First-principles data

Compound  Space group  Theory  Density of electronic states g(E) within roughly 0.2 eV on either side of the Fermi level [states/eV per atom]  Mean Fermi velocity ⟨vF⟩ [10⁵ m/s]
CoAl2  Fm-3m, No. 225  r2SCAN  0.606  5.855